formula  system  method  remark  result
Hf₀.₇₅Zr₀.₂₅O₂ in the tetragonal P42/nmc structure with Ba replacing 6.25% of the cations, charge-balanced by vacancies on 3.12% of the O sites  stress-free, one quasi-random Hf23Zr7Ba2O62 cell  r2SCAN+rVV10  the tetragonal cell is distorted, and is tetragonal only on average  ECN of O 3.3; mean interatomic distance from O to its bonded neighbors 2.142 Å
amorphous indium gallium zinc oxide with an atomic ratio of In:Ga:Zn = 3:1:1  O atom (bonded to 1 In, 1 Ga and 1 Zn; 3.21 Å from the defect) at interstitial H (charge -1; as a hydroxyl; nearest metals In at 2.3 Å, Zn at 2.3 Å, Zn at 2.6 Å, In at 2.7 Å and In at 2.8 Å)  r²SCAN  not checked against measurements; a learned potential made the glass; it may ionize in a larger cell; metals trap two of the electrons, and in HSE06 such forms are almost never as stable as charge +1; without the cell's charged background, about 0.2 eV higher per unit of positive charge; with the core hole its sign may differ  initial-state O 1s core-level binding energy shift relative to the O average in the defect-free film 0.09 eV; initial-state contribution to the O 1s binding energy shift, referenced to the same atom with no defect present -0.14 eV
A-type lanthanum oxide  nitrogen–aluminum complex (N_O–Al_La), charge 0, spin 1/2, on the O site with 6 La at a mean 2.73 Å, about Cs symmetry, nucleus: La with 6 O at 2.38 to 2.75 Å and 1 N at 2.70 Å, 2.7 Å from the atom with the most spin, mean of 2 alike  DD-PBE0 on HSE06 geometries  this charge is never the stable one  atomic spin population (Voronoi partitioning) -0.002 electrons
amorphous Ga-Zn oxide (Ga:Zn = 5:1)  O atom (neighbours Ga at 1.80 Å (which has 3 O), Ga at 1.82 Å (4 O); 3.53 Å from the defect) at an O vacancy holding one H (charge 0; as H on metal; the missing O was bonded to 3 Ga; nearest metals Ga at 1.8 Å, Ga at 1.9 Å, Ga at 2.5 Å, Ga at 3.0 Å and Zn at 3.0 Å)  HSE06 on r2SCAN geometries  not checked against measurements; a learned potential made the glass; this form is never the stable one in HSE06  isotropic ¹⁷O hyperfine constant a_iso -33.1 MHz; ¹⁷O hyperfine tensor eigenvalue closest to zero -3.8 MHz; ¹⁷O hyperfine principal value (intermediate in magnitude) -4.7 MHz; ¹⁷O hyperfine coupling A_zz (largest-magnitude principal value) -91.0 MHz
amorphous oxide of In and Zn in the atomic ratio 1:1  O atom (bonded to 3 In; 2.84 Å from the defect) at an O vacancy holding two H (charge 0; as two H on metals; the missing O was bonded to 3 In and 1 Zn; nearest metals Zn at 1.9 Å, In at 2.1 Å, In at 2.2 Å, In at 2.8 Å and In at 3.0 Å)  HSE06 on r2SCAN geometries  such values missed their lab check; a learned potential made the glass  oxygen-17 quadrupolar coupling C_Q 3.91 MHz
diffusion of the Si self-interstitial along the coincidence interface of B20 CoSi(001) with bcc Ta(110)  matched at 6:15 surface cells, rotated by 1°, Ta strained by 2.7% and -3.2%  PBEsol  the same calculation in r2SCAN missed its lab check; an idealized interface; not relaxed in its magnetic state; the defect's lowest form includes an antisite, and might come apart; the interface was relaxed in a higher electronic state  lowest-direction migration energy relative to bulk 0.94 eV; migration barrier in the easiest direction minus the bulk's, plus the segregation energy -3.70 eV
α-cristobalite SiO₂(101) with a single-silanol surface concentration of 4.9 × 10¹⁴ cm⁻²  reaction O-BF2* + H2O → O-BF(OH)* + HF (co-reactant's ligand exchange; following O-H* + BF3 → O-BF2* + HF; the grafted B is bonded to one O of the surface), 1.63 nm² cell  r2SCAN+rVV10  not checked against measurements  pre-reaction adsorption energy (negative = energetically favorable) -0.95 eV; E_rxn (non-interacting reactants to non-interacting products) 0.07 eV; reaction energy from separated reactants to separated products at the most favorable site found -0.04 eV; reaction energy from isolated reactants to adsorbed products (before desorption) -0.47 eV; energy required to desorb the gaseous product 0.54 eV
the reaction Hf(N(CH3)2)4* + H* → Hf(N(CH3)2)3* + HN(CH3)2* on Hf/N-terminated HfN(100)  -  harmonic transition-state theory on rev-vdW-DF2  this method missed its lab check on barriers; the saddle is only one stage's, and another may be higher; DFT didn't follow the whole path  log10(k_rev/s⁻¹) at 300 °C, per site at unit coverages 0.1
one Cl atom replacing one O atom in amorphous In-Ga oxide (In:Ga atomic ratio 1:1)  at an O site originally bonded to Ga at 1.85 Å, Ga at 1.88 Å, Ga at 2.04 Å  HSE06 (relaxed in HSE06)  a learned potential made the glass; not checked against measurements; one site in one model  Fermi level, counted upwards from the conduction band minimum, at which the ion takes two electrons and parts into a neutral O vacancy and a distant ion (charge +1) 0.59 eV
amorphous indium gallium zinc oxide with an atomic ratio of In:Ga:Zn = 1:3:6  Zn atom (neighbours O at 1.93, 2.11, 2.14 and 2.48 Å; H at 1.64 Å; nearest metal Ga at 2.82 Å; 1.64 Å from the defect) at an O vacancy holding two H (charge 0; as two H on metals; the missing O was bonded to 3 In and 1 Zn; nearest metals Zn at 2.3 Å, In at 2.3 Å, In at 2.4 Å, In at 2.5 Å and In at 3.0 Å)  r2SCAN ΔSCF  not checked against measurements; a learned potential made the glass  Zn 2p chemical shift in binding energy, referenced to the average of all Zn sites in the defect-free film 0.33 eV
gaseous GeCl2(CO)  name: carbonyldichlorogermanium  G0W0@ωB97X-D3(BJ)//ωB97X-D3(BJ)  -  negative of the energy of occupied level 7 relative to vacuum, counted from the highest, degenerate levels grouped 15.1 eV; negative of the energy of occupied level 8 relative to vacuum, counted from the highest, degenerate levels grouped 17.3 eV; negative of the energy of occupied level 9 relative to vacuum, counted from the highest, degenerate levels grouped 17.7 eV
4H-silicon carbide  nitrogen–arsenic complex (Nᵢ–As_Si), 4H polytype, charge 0, C1 symmetry  r²SCAN  -  bond length r(N–C) in the defect centre 1.417 Å; total spin magnetic moment 0 μ_B